First-principles data

When triclinic Bi2B8O15 (P-1, No. 2) is calculated with r²SCAN, the average Bader volume of Bi is 20.6 Å3, the average Bader volume of B is 1.5 Å3 and the average Bader volume of O is 15.7 Å3.

We ran r²SCAN on monoclinic NaGd(NH2)4 (C2/c, No. 15) and found that its Gd 5d electron count per atom (filled states) is 1.2, its Gd 5d-band center vs. VBM (occupied states) is -2.35 eV, its Gd 4f electron count per atom (filled states) is 7.1, its Gd 4f-band center vs. VBM (occupied states) is -2.74 eV, its N 2p electron count per atom (filled states) is 4.4 and its N 2p-band center vs. VBM (occupied states) is -2.76 eV.

We ran r²SCAN+rVV10 on orthorhombic Ba5Ga4Se10 (Fmm2, No. 42) and found that its G-modulus is 23.1 GPa, its Young's modulus is 57.6 GPa, its Poisson ratio (ν) is 0.25, its mass density is 5.42 g/cm^3, its bulk modulus under hydrostatic loading is 37.0 GPa and its elastic anisotropy index Aᵁ is 0.29.

We ran HSE06 on CsNa2TcO4 (I-42m) and found that its calculated energy band gap is 2.68 eV.